Calculated properties

FeCoGa₂ (P4/mmm) was studied in r2SCAN, where its fractional change in magnetic moment per fractional change in volume equals 1.80 and its inverse volume compressibility equals 147 GPa.
Within r2SCAN, YZr₂Co₃ (P4/mmm) is found to have a fractional change in magnetic moment per fractional change in volume of 1.46 and an inverse volume compressibility of 114 GPa.
Tb₄Bi₃ (I4̄3d) was studied in r2SCAN+rVV10 (remark: 4f moments left out), where its fractional change in magnetic moment per fractional change in volume equals 1.60 and its inverse volume compressibility equals 64.5 GPa.
Within r2SCAN, Ti₂Co₂Pd (P4/mbm) is found to have a fractional change in magnetic moment per fractional change in volume of 2.51 and an inverse volume compressibility of 165 GPa.
CaCoF4 (I4/mcm) was studied in r2SCAN+U, where its fractional change in magnetic moment per fractional change in volume equals 0.06 and its inverse volume compressibility equals 70.6 GPa.
V₃Cr₂Rh (P4/mmm) was studied in r2SCAN, where its fractional change in magnetic moment per fractional change in volume equals 5.31 and its inverse volume compressibility equals 147 GPa.
La5Ge6 (Cmmm) was studied in r2SCAN, where its fractional change in magnetic moment per fractional change in volume equals -3.15 and its inverse volume compressibility equals 67.4 GPa.
GdCu₂Sn₂ (P4/nmm) was studied in r2SCAN, where its fractional change in magnetic moment per fractional change in volume equals 0.03 and its inverse volume compressibility equals 87.2 GPa.
Within r2SCAN, ZrTiMn₄ (R3m) is found to have a fractional change in magnetic moment per fractional change in volume of 1.63 and an inverse volume compressibility of 74.6 GPa.
Within r2SCAN, Sr₃MnN₄ (P1) is found to have a fractional change in magnetic moment per fractional change in volume of 0.48 and an inverse volume compressibility of 70.7 GPa.
Within r2SCAN, TiCrIr₆ (P6̄m2) is found to have a fractional change in magnetic moment per fractional change in volume of 3.71 and an inverse volume compressibility of 306 GPa.
Within r2SCAN+U, NiPdO3 (Imm2) is found to have a fractional change in magnetic moment per fractional change in volume of 0.03 and an inverse volume compressibility of 156 GPa.